When I2O15S4 (P1) is calculated with r²SCAN+rVV10, the elastic constant (C45) is 1.0 GPa, the elastic constant (C46) is -2.5 GPa and the elastic constant (C56) is -0.1 GPa.
We ran r²SCAN+rVV10 on C6H6NO8PrS (P-1) and found that its elastic constant (C11) is 88.9 GPa, its elastic constant (C12) is 17.0 GPa, its elastic constant (C13) is 19.9 GPa, its elastic constant (C22) is 90.8 GPa, its elastic constant (C23) is 21.8 GPa and its elastic constant (C33) is 116 GPa.
We ran r²SCAN+rVV10 on PtRhSe4 (P2/m) and found that its elastic constant (C46) is 8.8 GPa.
We ran r²SCAN+U on Ba2F12V3 (P-1) and found that its elastic constant (C11) is 84.1 GPa, its elastic constant (C12) is 52.5 GPa, its elastic constant (C13) is 38.8 GPa, its elastic constant (C22) is 105 GPa, its elastic constant (C23) is 46.2 GPa and its elastic constant (C33) is 71.9 GPa.
We ran r²SCAN on LaPd2Sr (P21/m) and found that its elastic constant (C11) is 72.9 GPa, its elastic constant (C12) is 47.4 GPa, its elastic constant (C13) is 33.9 GPa, its elastic constant (C22) is 70.7 GPa, its elastic constant (C23) is 46.0 GPa and its elastic constant (C33) is 75.6 GPa.
When Zr11VO24 (Pmm2) is calculated with r²SCAN+U, the elastic constant (C11) is 352 GPa, the elastic constant (C12) is 232 GPa, the elastic constant (C13) is 80.4 GPa, the elastic constant (C22) is 362 GPa, the elastic constant (C23) is 85.6 GPa and the elastic constant (C33) is 280 GPa.
We ran r²SCAN on AsSc3Se2 (C2/m) and found that its elastic constant (C11) is 154 GPa, its elastic constant (C12) is 46.3 GPa, its elastic constant (C13) is 59.1 GPa, its elastic constant (C22) is 154 GPa, its elastic constant (C23) is 60.1 GPa and its elastic constant (C33) is 137 GPa.
We ran r²SCAN on PbFCl-type FNdS and found that its elastic constant (C11) is 180 GPa, its elastic constant (C12) is 69.4 GPa, its elastic constant (C13) is 77.8 GPa, its elastic constant (C33) is 157 GPa, its elastic constant (C44) is 55.1 GPa and its elastic constant (C66) is 69.3 GPa.
When C7H6NNaO3S2 (P212121) is calculated with r²SCAN+rVV10, the elastic constant (C11) is 20.2 GPa, the elastic constant (C12) is 11.5 GPa, the elastic constant (C13) is 11.0 GPa, the elastic constant (C22) is 32.9 GPa, the elastic constant (C23) is 8.9 GPa and the elastic constant (C33) is 18.0 GPa.
When Ba2O8Te3 (C2/c) is calculated with r²SCAN+rVV10, the elastic constant (C46) is 1.1 GPa.
We ran r²SCAN on Gd4O12Zr3 (P-1) and found that its elastic constant (C24) is 7.8 GPa, its elastic constant (C25) is -6.1 GPa, its elastic constant (C26) is -3.3 GPa, its elastic constant (C34) is 3.3 GPa, its elastic constant (C35) is 19.8 GPa and its elastic constant (C36) is -12.7 GPa.
We ran r²SCAN on CoErSi (Pnma) and found that its elastic constant (C11) is 225 GPa, its elastic constant (C12) is 48.1 GPa, its elastic constant (C13) is 81.5 GPa, its elastic constant (C22) is 220 GPa, its elastic constant (C23) is 81.3 GPa and its elastic constant (C33) is 128 GPa.
When AuCu2Pt (Cmmm) is calculated with r²SCAN, the elastic constant (C11) is 287 GPa, the elastic constant (C12) is 168 GPa, the elastic constant (C13) is 133 GPa, the elastic constant (C22) is 203 GPa, the elastic constant (C23) is 170 GPa and the elastic constant (C33) is 270 GPa.
We ran r²SCAN on Nb2Te4Ti (C2/m) and found that its elastic constant (C11) is 123 GPa, its elastic constant (C12) is 35.2 GPa, its elastic constant (C13) is 31.1 GPa, its elastic constant (C22) is 119 GPa, its elastic constant (C23) is 45.9 GPa and its elastic constant (C33) is 150 GPa.
When GaIrNb6 (Pm-3) is calculated with r²SCAN, the elastic constant (C11) is 370 GPa, the elastic constant (C12) is 120 GPa and the elastic constant (C44) is 75.6 GPa.
We ran r²SCAN+rVV10 on C16H22Ce2O14P4 (P-1) and found that its elastic constant (C24) is -0.9 GPa, its elastic constant (C25) is -6.0 GPa, its elastic constant (C26) is 6.5 GPa, its elastic constant (C34) is 14.9 GPa, its elastic constant (C35) is -4.9 GPa and its elastic constant (C36) is 1.2 GPa.
We ran r²SCAN+rVV10 on C10H8CdClN3O2 (P-1) and found that its elastic constant (C24) is -0.1 GPa, its elastic constant (C25) is -0.8 GPa, its elastic constant (C26) is -4.3 GPa, its elastic constant (C34) is 0.9 GPa, its elastic constant (C35) is 2.0 GPa and its elastic constant (C36) is -1.0 GPa.
We ran r²SCAN on HfNbSb (I4/mmm) and found that its elastic constant (C11) is 147 GPa, its elastic constant (C12) is 132 GPa, its elastic constant (C13) is 99.6 GPa, its elastic constant (C33) is 281 GPa, its elastic constant (C44) is 31.6 GPa and its elastic constant (C66) is 119 GPa.
We ran r²SCAN+rVV10 on alpha-AuSe (C2/m) and found that its elastic constant (C46) is 2.3 GPa.
We ran r²SCAN on Ca6HfO8 (Fm-3m) and found that its elastic constant (C11) is 206 GPa, its elastic constant (C12) is 60.6 GPa and its elastic constant (C44) is 75.1 GPa.
When Na2MgHf2S6 (C2/m) is calculated with r²SCAN, the elastic constant (C11) is 126 GPa, the elastic constant (C12) is 31.6 GPa, the elastic constant (C13) is 20.1 GPa, the elastic constant (C22) is 111 GPa, the elastic constant (C23) is 16.1 GPa and the elastic constant (C33) is 58.8 GPa.
When B2CeCo3 (P6/mmm) is calculated with r²SCAN, the elastic constant (C11) is 376 GPa, the elastic constant (C12) is 102 GPa, the elastic constant (C13) is 142 GPa, the elastic constant (C33) is 303 GPa and the elastic constant (C44) is 138 GPa.
When Fe3Si4 (C2/m) is calculated with r²SCAN, the elastic constant (C46) is 16.3 GPa.
When F6GaNi (R-3) is calculated with r²SCAN+U, the elastic constant (C15) is 0.6 GPa.